Calculated properties

With DFT (LDA), we obtain for HfO7Y2Zr (Imma) (remark: doubtful: it includes the strain energy of another functional's geometry) an alloy formation enthalpy from the Fd-3m parent compounds Y2Hf2O7 and Y2Zr2O7 of 0.253 meV atom⁻¹.